DFT results

K2PbHfTe4 (P2/m), at 1.5 GPa by PBEsol -> lowest ω_opt(Γ) (< 0 if imaginary) 34.33 cm^-1
TaVPt6 (Cmmm), +2.4% biaxial strain in the (001) plane, other dimensions held by PBEsol -> lowest ω_opt(Γ) (< 0 if imaginary) 48.05 cm^-1